Calculations on ScTl (space group Pm3̄m) with PET-OMAD, Reuss's bound at 300 K (on a structure that the potential relaxed and DFT didn't) yield a Reuss bulk modulus at 300 K from a machine-learning interatomic potential of 63 GPa.